{"compound": "In3Ga2AlSb6", "space_group": "P-4m2, tetragonal", "method": "DFT (PBEsol)", "elastic constant C44 [GPa]": 29.66, "Poisson's ratio (Hill average)": 0.284, "Vickers hardness (empirical estimate) [GPa]": 3.464, "longitudinal speed of sound in a polycrystal [km/s]": 3.746, "transverse speed of sound in a polycrystal [km/s]": 2.057, "elastic Debye temperature [K]": 215.7}
{"compound": "TiSn3S3Se5", "space_group": "P3m1, trigonal", "method": "PET-MAD-S 1.6+D3(BJ) (machine-learned potential)", "elastic constant C44 [GPa]": 9.53, "Poisson's ratio (Hill average)": 0.261}
{"compound": "WRuN2", "space_group": "P3m1, trigonal", "method": "PET-MAD-S 1.6 (machine-learned potential)", "remark": "doubtful: it relaxed to a cell whose proportions differ from the given one's by over 8%", "elastic constant C44 [GPa]": 54.15, "Poisson's ratio (Hill average)": 0.406, "longitudinal speed of sound in a polycrystal [km/s]": 5.553, "transverse speed of sound in a polycrystal [km/s]": 2.206, "elastic Debye temperature [K]": 326.9}
{"compound": "ZrNiGe", "space_group": "P-62m, hexagonal", "method": "MACE-MPA-0 (machine-learned potential)", "elastic constant C44 [GPa]": 120.8, "Poisson's ratio (Hill average)": 0.285, "longitudinal speed of sound in a polycrystal [km/s]": 5.746, "transverse speed of sound in a polycrystal [km/s]": 3.151, "elastic Debye temperature [K]": 416.2}